First-principles data

| Formula | Space group | Case | Method | Result |
|---|---|---|---|---|
| delafossite silver aluminate | R-3m, No. 166 | (0001)-oriented surface, slab: large | the study of adsorption in HSE06+D4 (starting from r2SCAN+rVV10's structures) | HSE06-D4 adsorption energy of CO -1.73 eV |
| PdAlGeIrTe$_{2}$ | P2$_{1}$/c, No. 14 | (100)-oriented surface, slab: large | the study of adsorption in HSE06+D4 (starting from r2SCAN+rVV10's structures) | HSE06-D4 adsorption energy of CO -0.73 eV |
| RbK2In3O6 | P-3m1 | (10-14) surface | the study of adsorption in HSE06+D4 (starting from r2SCAN's structures) | HSE06-D4 adsorption energy of CO -0.99 eV |
| K$_{2}$PaCl$_{6}$ | P2$_{1}$/c, No. 14 | (011)-oriented surface | the study of adsorption in HSE06+D4 (starting from r2SCAN+rVV10's structures) | HSE06-D4 adsorption energy of CO -0.23 eV |
| wolframite-type nickel molybdate | P2/c, No. 13 | (010)-oriented surface, slab: large | the study of adsorption in HSE06+D4 (starting from r2SCAN+rVV10's structures) | HSE06-D4 adsorption energy of CO -0.60 eV |
| silver molybdate | Pnma, No. 62 | (010)-oriented surface, slab: large | the study of adsorption in HSE06+D4 (starting from r2SCAN+rVV10's structures) | HSE06-D4 adsorption energy of CO -0.83 eV |
| cobalt antimony sulfide | Pca2$_{1}$, No. 29 | (010)-oriented surface, slab: large | the study of adsorption in HSE06+D4 (starting from r2SCAN+rVV10's structures) | HSE06-D4 adsorption energy of CO -1.70 eV |
| Cu$_{2}$WO$_{4}$ | C2, No. 5 | (100)-oriented surface | the study of adsorption in HSE06+D4 (starting from r2SCAN's structures) | HSE06-D4 adsorption energy of CO -1.23 eV; HSE06-D4 adsorption energy of H$_{2}$O -0.64 eV; E$_{ads}$(CO) − E$_{ads}$(H$_{2}$O) (HSE06+D4) -0.59 eV |